Simulation summary

Crystal  Space group  System  Theory  Remark  ω$_{max}$(Γ) [cm-1]
In4PAs3  P3m1  -  PET-OMat-S (machine-learned potential)  without LO-TO splitting  292
Te2O3F2  P-1  +1% biaxial strain in the (001) plane  r²SCAN+D3(BJ)  without LO-TO splitting  738
cubic MnFe$_{7}$  Fm$\bar{3}$m, cubic  same cell size and shape as MnNi$_{7}$  MEAM (force field)  without LO-TO splitting  298
tetragonal W$_{3}$Mo$_{5}$  P4mm, tetragonal  -  PET-MAD-S 1.6 (machine-learned potential)  without LO-TO splitting  229
orthorhombic BaYCuS$_{3}$  Cmcm, orthorhombic  sheared by +3.38% between the [001] and [010] axes  PBEsol  without LO-TO splitting  318
VSb2  I4/mcm  -  HISS  without LO-TO splitting  268
triclinic CsSiS$_{3}$  P$\bar{1}$, triclinic  uniaxial [100] strain of -1.5%  r²SCAN  without LO-TO splitting  561
orthorhombic Sr$_{2}$AgCd  Amm2, orthorhombic  same cell size and shape as Sr$_{2}$AgZn  PBEsol  without LO-TO splitting  140